First-principles data

Fd-3m ZnGa2O4(100) on I41/amd Mo2N(001) / r2SCAN+rVV10 (remark: an idealized interface; this method failed its lab check) / inverse interface capacitance with relaxed ions -0.1 m²/F / added equivalent oxide thickness with relaxed ions 0.0 Å
MgO(100) deposited on IrO$_{2}$(110) / r2SCAN+rVV10 (remark: an idealized interface; this method failed its lab check) / inverse interface capacitance with relaxed ions -3.6 m²/F / added equivalent oxide thickness with relaxed ions -1.2 Å